Calculated properties

Task: estimate the WC result for GaSb in I-4m2 (at 1.5 GPa).
Answer: N(E) within ~0.2 eV of EF 0.384 states/eV per atom and mean Fermi velocity ⟨vF⟩ 12.12 10⁵ m/s